crystal, symmetry, system, theory, remark, E_surf [J m-2]
InZnAgTe₃ (100), Cm, -, r2SCAN+rVV10, may be polar, 0.48
Sc₃Se₂S₂ (311̄), C2/m, -, r²SCAN, -, 0.51
MoCl3, P63/mcm, (11-20) surface, r2SCAN+U+rVV10, -, 0.12
KSbS2, C2/c, (010) surface, r2SCAN+rVV10, -, 0.27
MnBaAsF (113), P4/nmm, -, r²SCAN, perhaps lowered by a distortion, 0.87
Ca2YIr4Ge4, I-42m, (103) surface, r²SCAN, perhaps lowered by a distortion, 1.40
scandium zirconate (Sc₄Zr₃O₁₂), R3, (0001)-oriented surface, r²SCAN, -, 1.04
Ni3AlO6, R3, (0001) surface, r²SCAN, -, 1.28
GaMgAgTe₃ (512̄), Cm, -, r²SCAN, -, 0.30
Mg3Ta2O8, I41/a, (101) surface, r²SCAN, -, 1.10
ZnCa₃O₄ (112̄0), P6₃mc, -, r²SCAN, -, 0.86
Hg2SnSiP4, I-4, (123) surface, r²SCAN, -, 0.68
HfIn₂S₃ (100), P2₁/m, -, r2SCAN+rVV10, -, 0.26
Hf2ZnN, Cmcm, (130) surface, r²SCAN, -, 1.95
La₄Ba₃O₉ (011̄2), R3, -, r²SCAN, perhaps lowered by a distortion, 0.72
Y₃Gd₅O₁₂ (101), I2₁2₁2₁, -, r²SCAN, -, 1.28